Within CCSD(T)//ωB97X-D3(BJ), e + La(NCO)3 → NCO + La(NCO)2+ + 2e (dissociative ionization, gas phase) (remark: not checked against measurements) is found to have a thermochemical threshold at 0 K of 11.00 eV. 1,5-cyclooctadiene (cod) on Ir(100) (cod: 1,5-cyclooctadiene) was studied in rev-vdW-DF2, where its ΔE_ZPE upon adsorption equals -0.05 eV, its net Bader charge of the adsorbate equals -0.12 e, its work function change upon adsorption at one adsorbate per 1.19 nm² equals -1.06 eV and its ω_max of the adsorbate (harmonic) equals 2964 1/cm. A pair made of a B substitutional on Si and a B substitutional on Si (B_Si–B_Si) in disilicon dinitride oxide in No. 36 (charge -1, spin 1/2, about C1 symmetry, nucleus: O with 2 Si at 1.62 to 1.63 Å, 2.82 Å from the atom with the most spin) was studied in HSE06, where its isotropic part of the ¹⁷O hyperfine tensor equals -3.64 MHz, its axial component of the ¹⁷O hyperfine tensor, (A∥ − A_iso)/2 equals -3.08 MHz, its ¹⁷O quadrupole coupling constant equals -5.54 MHz, its asymmetry parameter of the electric-field-gradient (EFG) tensor equals 0.09, its local spin population from Voronoi analysis equals 0.016 electrons and its atomic s spin population ρ_s (PAW sphere) equals 0.001 electrons. Within PBEsol, the band of the umbrella of CH3 bonded to Al (one mode per cell) at the reacting site before the step O-AlMe(OiPr)* + H2O → O-Al(OH)(OiPr)* + CH4 (earlier: AlMe2(OiPr) monomer binds at O-H and loses Me as CH4) on amorphous InGaZnO4 with 6.9 OH per nm² (1.2 nm² cell) (remark: such values missed their lab check in r2SCAN+rVV10; one small patch, and a learned potential made the glass) is found to have a harmonic wavenumber of 1155 1/cm. a shorted capacitor of polar (Pca21) Hf0.5Zr0.5O2 (001) between N-ended HfN(111) electrodes (8 cation planes thick, ordered alloy, rock-salt HfN strained to fit the film, abrupt single-domain model, polarization counted from cubic fluorite) was studied in LDA on r2SCAN+rVV10 geometries (remark: the same calculation in HSE06 missed its lab check; the electrode is strained by up to 5.3%; an electrode reconstructed; sensitive to spin), where its electron injection barrier at the electrode from which the polarization points away equals 1.08 eV, its E_C − E_F at the interface that the polarisation points towards equals 0.48 eV, its hole Schottky barrier height with polarization pointing away from the interface equals 2.87 eV and its E_F − E_V at the interface that the polarisation points towards equals 3.47 eV. A pair made of a Ga substitutional on Al and a Mg substitutional on Al (Ga_Al–Mg_Al) in alpha-alumina in No. 167 (charge 0, spin 1/2, about C1 symmetry, nucleus: Ga with 5 O at 1.84 to 2.08 Å, part of the defect, 2.33 Å from the atom with the most spin) was studied in HSE06 (remark: the isotropic part lacks core polarization), where its smallest-magnitude principal value of the ⁶⁹Ga hyperfine tensor equals -61.1 MHz, its ⁶⁹Ga A-tensor eigenvalue of intermediate magnitude equals -66.8 MHz and its ⁶⁹Ga principal hyperfine coupling constant (largest in magnitude) equals -67.1 MHz. A C atom (in C2H3O; bonded to O and C, and to 3 Ti of the surface) of reacted acetic acid (split into C2H3O (on Ti) and OH (on Ti)) on bare Ti(0001) (coverage 0.84 per nm²) was studied in r2SCAN ΔSCF on r2SCAN+rVV10 geometries (remark: not checked against measurements; other products may be lower), where its C 1s CLS (reference: C bonded to 2 O and C in AcOH gas, adsorbate-free surface WF added) equals -6.34 eV, its initial-state component of the C 1s binding-energy shift with respect to C bonded to 2 O and another C in the free AcOH molecule (vacuum-referenced by adding the adsorbate-free surface's work function) equals -1.70 eV and its screening contribution to the C 1s binding energy shift with respect to C bound to 2 O and C in gaseous AcOH (adsorbate-free surface work function added) equals -4.64 eV. Within r2SCAN on r2SCAN+rVV10 geometries, an O atom (bonded to C, and to In of the surface; accepting an H bond from O) of intact adsorbed hexafluoroacetylacetone (enol) on clean (110)-oriented InP surface (coverage 0.68 per nm²) is found to have a ground-state Bader charge of O of -1.24 e, a Bader charge of O with the core hole (hole charge included) of -0.74 e and an adsorbate Bader electron gain in the core-hole state (overstates charge transfer) of 0.33. H + RuH2(PF3)4 → H2 + RuH(PF3)4 (abstraction, gas phase) was studied in ωB97X-D3(BJ), where its doublet TS entropy relative to isolated reactants (T = 298 K, p = 1 bar) equals -83.6 J/(mol K) and its ZPVE term in the enthalpy barrier for the doublet channel with respect to infinitely separated reactants equals -0.1 kJ/mol. Within PBEsol on r2SCAN geometries, interstitial O (1.3 Å outside the electrode's outer plane; nearest its centre are O at 0.0 Å, W at 2.1 Å and W at 2.1 Å) in a stack of W(110)/m-HfO2(010)/W(110) stack with 5.6 extra O atoms per nm² (remark: atoms' shifts narrowly missed their lab check; one small model of the interface) is found to have an initial-state Hf 4f XPS shift produced by the defect at a single atomic site 2.8 Å from its center of 0.21 eV, an initial-state O 1s XPS shift produced by the defect at a single atomic site 2.8 Å from its center of 0.13 eV, an initial-state O 1s XPS shift produced by the defect at a single atomic site 2.9 Å from its center of 0.03 eV, a defect-induced initial-state W 4f binding-energy shift for one atom 3.4 Å from the defect center (lower-valued of 2 site types at that distance) of -0.07 eV, an initial-state contribution to the defect-induced W 4f binding-energy shift ΔE_B of an individual atom 3.4 Å from the defect center (algebraically higher of 2 distinct shifts at that distance) of 0.03 eV and an initial-state O 1s XPS shift produced by the defect at a single atomic site 3.4 Å from its center of -0.03 eV. The step edge parallel to [1-10] between (110) terraces of tungsten disilicide (C11b structure, unreconstructed, one layer high, from the vicinal (2 2 -1) surface with terraces 15.6 Å wide, lowest-energy edge termination in PBEsol at midway chemical potentials, whose least coordinated atom is Si with 5 neighbours, with 1 more Si atom per period than the crystal and its terraces would have) was studied in r2SCAN+rVV10 on rescaled PBEsol geometries (remark: this method missed its lab check; not converged with the slab's thickness or the k-mesh), where its step formation energy per period at chemical potentials midway between the elemental limits equals 2 meV and its step line energy at the midpoint of the chemical potential range bounded by the pure elements equals 0.4 meV/Å. A Ga atom (bonded to 5 O; 3.68 Å from the defect) at an O vacancy holding one H (charge +1; as H on metal; the missing O was bonded to 1 In and 2 Ga; nearest metals Ga at 1.9 Å, In at 2.3 Å, Ga at 2.5 Å, Ga at 2.8 Å and Ga at 3.5 Å) in amorphous indium-gallium oxide (1:2 In:Ga) was studied in LAK on r2SCAN geometries (remark: such values missed their lab check; a learned potential made the glass; the sign means little, as η is near 1), where its ⁷¹Ga C_Q equals -22.9 MHz. one Sc atom on freestanding single-layer graphene hosting a DV(555-777) defect (where it lands) was studied in r2SCAN+rVV10 (remark: this method missed its lab check), where its absolute out-of-plane displacement from the sheet mid-plane equals 1.56 Å. Ru(EtCp)2 adsorbed on hydroxylated wurtzite ZnO(0001), with 5.6 bridging OH per nm² (coverage 0.92 per nm², intact) was studied in r2SCAN+rVV10 (remark: not checked against measurements; the slab has an unscreened polarization field), where its electronic adsorption energy ΔE_ads, exothermic negative equals -1.16 eV. Within ωB97X-D3(BJ), gaseous MnCp(CO)2(NCMe) (name: (acetonitrile)dicarbonyl(cyclopentadienyl)manganese) is found to have a Hirshfeld partial charge on manganese of 0.02 e, a Hirshfeld fragment charge of Cp of -0.01 e, a Hirshfeld charge per carbonyl ligand of -0.09 e and a Hirshfeld charge on the acetonitrile ligand of 0.18 e. Within r2SCAN ΔSCF on r2SCAN+rVV10 geometries, an O atom (in Cl2MoO2; bonded to Mo, and to Ge of the surface) of reacted MoO2Cl2 (inserted into a surface Ge-Ge bond) on (2×1)-reconstructed Ge(100) surface with each dimer atom capped by one H (coverage 0.78 per nm²) (remark: not checked against measurements; other products may be lower; less sure, as electrons probably drifted into a level that the hole pulls down) is found to have an O 1s core-level shift (CLS) from the line of O bound to Mo in gas-phase MoO2Cl2 of -2.66 eV and a final-state contribution to the O 1s core-level shift relative to O bonded to Mo in gas-phase MoO2Cl2 of -2.13 eV. Within r2SCAN ΔSCF on r2SCAN+rVV10 geometries, a Zr atom (bonded to 4 N, and to F of the surface) of intact adsorbed Zr(NMe2)4 on fluorine-terminated (101) surface of α-cristobalite SiO2 with 4.9 F atoms/nm² (coverage 0.61 per nm²) (remark: not checked against measurements; at best metastable, as a reacted form is lower; less sure for a transition metal in a compound) is found to have a Zr 3d5/2 chemical shift relative to Zr bonded to 4 N in gaseous Zr(N(CH3)2)4 of 1.20 eV, an initial-state part of the Zr 3d5/2 shift (relative to Zr bonded to 4 N in gaseous Zr(NMe2)4) of 1.73 eV and a final-state (screening) part of the Zr 3d5/2 shift (relative to Zr bonded to 4 N in gaseous Zr(NMe2)4) of -0.53 eV. Within HSE06 on r2SCAN geometries, a Zn atom (bonded to 4 O; 3.87 Å from the defect) (the lower in coupling of 2 such) at interstitial H (charge +1; as a hydroxyl; nearest metals Zn at 2.4 Å, Zn at 2.4 Å, Zn at 2.6 Å, Zn at 2.6 Å and In at 2.7 Å) in amorphous indium-zinc oxide (1:5 In:Zn) (remark: such values missed their lab check; a learned potential made the glass; the sign means little, as η is near 1) is found to have a nuclear quadrupole coupling constant C_Q of ⁶⁷Zn of -24.0 MHz. polar orthorhombic (Pca21) Hf0.5Zr0.5O2 with Ti on 12.5% of the cation sites ((001) film at -2% biaxial strain, one quasi-random Hf14Zr14Ti4O64 cell, uniform polarization reversal with the polar and spacer layers swapping roles) was studied in r2SCAN (remark: the same calculation in r2SCAN+rVV10 missed its lab check; real films switch at far lower fields), where its forward-switching intrinsic E_c, from the steepest gradient of the energy–polarization path equals 14.7 MV/cm and its intrinsic coercive field from max. dE/dP along the path, backward switching equals 13.8 MV/cm. An O atom (bonded to 4 Zn; to 1 Ga and 3 Zn without the defect; 3.79 Å from the defect) at interstitial H (charge +1; as a hydroxyl; nearest metals Zn at 2.5 Å, Zn at 2.6 Å, In at 2.8 Å, In at 2.8 Å and In at 3.2 Å) in amorphous phase of In-Ga-Zn-O with 2:1:2 cation stoichiometry was studied in r2SCAN (remark: not checked against measurements; a learned potential made the glass; includes a lasting rearrangement of the glass; without the cell's charged background, about 0.2 eV higher per unit of positive charge; with the core hole its sign may differ), where its O 1s XPS binding energy shift (initial-state approximation) referenced to the mean of all O sites in the defect-free film equals 0.09 eV and its initial-state contribution to the O 1s binding energy shift, referenced to the same atom with no defect present equals 0.45 eV. A pair made of substitutional Zn and interstitial Na (Zn_Si–Na_i) in silicon-I (charge 0, spin 1/2, about Cs symmetry, nucleus: Si with 4 Si at 2.35 to 2.36 Å, 6.05 Å from the atom with the most spin, mean of 2 alike) was studied in r2SCAN on HSE06 geometries (remark: probably depends on the cell's size; the isotropic part lacks core polarization), where its isotropic ²⁹Si hyperfine parameter A_iso equals -8.89 MHz and its anisotropic ²⁹Si hyperfine constant b (A∥ = a + 2b) equals -3.59 MHz. an SnS-type monolayer of SnGeSSe (Ge and S above, Sn and Se below) (relaxed from a polar start) was studied in HSE06 on r2SCAN+rVV10 geometries (remark: not checked against measurements), where its 2D in-plane polarisation equals 450 pC/m, its vacuum-to-vacuum electrostatic potential step (top minus bottom) equals -0.404 V and its mean effective charge of a metal cation over its polar off-centre shift equals 4.1 e. the gas-phase ligand exchange Al(CH3)2Cl + SiCl(CH3)3 → Al(CH3)Cl2 + Si(CH3)4 was studied in ωB97M-V//ωB97X-D3(BJ) (remark: not checked against measurements), where its singlet TS enthalpy relative to isolated reactants (T = 298 K) equals 79.6 kJ/mol. Within rev-vdW-DF2, the reaction PH* → H* + P* on Al/Cu-terminated η2-CuAl(001) (axes b < c < a) is found to have a breaking P-H bond distance at the TS of 1.82 Å, a transition-state imaginary-mode wavenumber with immobile slab atoms, sign dropped of 384 1/cm, a q_Bader(ads) at the TS of -1.51 e and a ZPE correction to E_a,fwd of -0.08 eV. gaseous RhCp(thf) (name: (cyclopentadienyl)(tetrahydrofuran)rhodium) was studied in G0W0@ωB97X-D3(BJ)//ωB97X-D3(BJ) (remark: not checked against measurements), where its BE of occupied level 7 (levels counted from the highest, degeneracies grouped) equals 8.5 eV, its BE of occupied level 8 (levels counted from the highest, degeneracies grouped) equals 9.5 eV, its BE of occupied level 9 (levels counted from the highest, degeneracies grouped) equals 9.7 eV, its BE of occupied level 10 (levels counted from the highest, degeneracies grouped) equals 11.2 eV, its BE of occupied level 11 (levels counted from the highest, degeneracies grouped) equals 12.4 eV and its BE of occupied level 12 (levels counted from the highest, degeneracies grouped) equals 12.5 eV. A Ni substitutional on Pd (Ni_Pd) in palladium silicide in No. 189 (the lowest of the inequivalent sites) was studied in r2SCAN, where its Ni Bader charge equals -0.16 e, its local magnetic moment on Ni equals 0 Bohr magnetons, its Ω_rel equals -4.5 Å3, its closest Ni-Si contact equals 2.34 Å and its closest Ni-Pd contact equals 2.75 Å. Ti(CH3O)2Cl2 + CH3OH → Ti(CH3O)3Cl + HCl (gas-phase protonolysis) was studied in ωB97X-D3(BJ), where its Ti-O bond length in the first product (bond formed by the reaction) equals 1.77 Å, its MBO(Ti–O) for the new bond in the first product equals 1.04, its Hirshfeld charge of Ti in the first product equals 0.60 e, its new H–Cl bond length in the second product equals 1.28 Å and its Mayer bond index for the H-Cl bond formed in the second product equals 0.99. Within r2SCAN-D4/SMD//B3LYP-D4, the rupture of the Si–F bond on acid (H3O⁺) hydrolysis of Si(OH)3-F in water (1 further explicit water, etchant at 1 mol/L, associative path) (remark: this method missed its lab check; with so few waters the barrier may be far off) is found to have a maximum Gibbs energy rise from the reactants or any minimum to a later transition state at 25 °C of 113.4 kJ/mol and a log10 of the Eyring rate constant per bond (s⁻¹) at 25 °C and 1 M etchant of -7.1. An O atom (bonded to 1 In and 2 Zn at 1.87 to 2.05 Å) in amorphous indium-zinc oxide (2:1 In:Zn) (defect-free, quenched sample 6) was studied in r2SCAN (remark: such values missed their lab check; a learned potential made the glass), where its ¹⁷O NMR quadrupolar coupling parameter C_Q equals -4.58 MHz and its EFG tensor asymmetry equals 0.68. Within r2SCAN on HSE06 geometries, an oxygen divacancy (Va_O–Va_O) in zircon (ZrSiO4) (charge -3, spin 1/2, about C1 symmetry, nucleus: Zr with 6 O at 2.20 to 2.68 Å and 1 Zr at 3.09 Å, with the most spin) is found to have a local spin population from Voronoi analysis of 0.544 electrons. Within harmonic transition-state theory on RPBE//rev-vdW-DF2, the reaction N2H4* → 2 NH2* on Ru(0001) precovered with 3.1 Me-amd per nm² (1.59 nm² cell, Me-amd: N,N'-dimethylacetamidinate) is found to have a 300 °C reverse rate constant per site at unit coverages, log10(k/s⁻¹) of -11.3. a Ga vacancy near the interface of pseudomorphic Al0.25Ga0.75N on GaN(0001) (6.2 Å into the GaN from interface 1, the Ga face, (0001), of GaN against Al0.25Ga0.75N, at a site bonded to 4 N) was studied in HSE06 (remark: one site in one model; the defect moves or rebonds away from this site), where its net spin magnetic moment in charge state +3 equals 0.00 Bohr magnetons and its shortest N-N distance across the vacancy in charge state +3 equals 1.53 Å.